Computed values

crystal, space group, system, functional, remark, result
theta-Al₂O₃, -, "Mg-Mg pair (MgAl–MgAl), charge +1, spin 3/2, on the Al site with 4 O at a mean 1.77 Å and the Al site with 6 O at a mean 1.93 Å, about C1 symmetry, nucleus: O with 2 Al at 1.82 to 1.92 Å and 1 Mg at 1.93 Å, 2.97 Å from the atom with the most spin", PBEsol on HSE06 geometries, -, isotropic ¹⁷O hyperfine constant A_iso -10.8 MHz; anisotropic part b of the ¹⁷O hyperfine interaction (A∥ = a_iso + 2b) -24.9 MHz; nuclear quadrupole coupling constant of ¹⁷O -6.36 MHz; net spin within the atom's Voronoi cell 0.478 electrons
monoclinic HfO₂, "P2₁/c, monoclinic", "N-Ta pair (NO–TaHf), charge +1, spin 1/2, on the O site with 3 Hf at a mean 2.08 Å, about C1 symmetry, nucleus: O with 1 Ta at 2.17 Å and 3 Hf at 2.18 to 2.29 Å, 2.85 Å from the atom with the most spin", r²SCAN on HSE06 geometries, this charge is never the stable one; in a test radical the isotropic part was over 25% off the all-electron value, isotropic ¹⁷O hyperfine constant A_iso -8.62 MHz; anisotropic part b of the ¹⁷O hyperfine interaction (A∥ = a_iso + 2b) -4.08 MHz